DFT results

## LiAgO (I4/mmm)
DD-RSH-CAM with spin-orbit coupling results
computed DD-RSH-CAM E_g(min. direct) − E_g(fundamental): 0.58 eV

## AsS2 (C2/m)
DD-RSH-CAM with spin-orbit coupling results
computed DD-RSH-CAM E_g(min. direct) − E_g(fundamental): 0.31 eV

## BaSrY4O8 (Pmc21)
DD-RSH-CAM with spin-orbit coupling results
computed DD-RSH-CAM E_g(min. direct) − E_g(fundamental): 0.00 eV

## Ga2Ge4O10(O2) (P-1)
DD-RSH-CAM with spin-orbit coupling results
computed DD-RSH-CAM E_g(min. direct) − E_g(fundamental): 0.01 eV